crystal & symmetry & method & remark & result \\
\hline
PbGe2C3 & P3m1 & DFT-PBE & without LO-TO splitting & highest-frequency Γ mode without LO–TO splitting 714 cm-1 \\
hexagonal WMoSe$_{2}$Te$_{2}$ & P-6m2, #187 & r2SCAN+D3(BJ) & - & electron effective mass m* 0.64 mₑ \\